First-principles data

Task: estimate the r2SCAN+rVV10 result for RbBe2F5 (R3, rhombohedral).
Answer: formation energy from the elements -3.44 eV atom⁻¹

Q: What does r2SCAN+U give for Ba2NiMnO6 (Fm-3m)?
A: The cell volume per atom is 12.7 A^3/atom.

Task: estimate the r²SCAN result for GdTeI6 (P1, triclinic).
Answer: magnetic moment per atom 0.00 μ_B/atom

Task: estimate the r2SCAN+U result for KNiF4 (P-62m).
Answer: formation energy from the elements -2.32 eV atom⁻¹

Q: What does r2SCAN+U give for KVMoF6 (P42/mmc, tetragonal)?
A: The formation energy from the elements is -2.95 eV atom⁻¹.

Q: What does r2SCAN+U give for KV2O5 (Cmme, orthorhombic)?
A: The calculated E_gap is 1.64 eV.

Q: What does r2SCAN+D4 give for NH4SiCl3 (R3c, rhombohedral)?
A: The formation energy from the elements is -0.73 eV atom⁻¹.

Task: estimate the PBE result for Fe2CoRh (F-43m, cubic).
Answer: calculated density 9.04 g/cm3, formation energy with respect to competing phases 104 meV per atom, cohesive energy Ec 5.10 eV atom⁻¹ and DOS(EF) 0.99 per eV per atom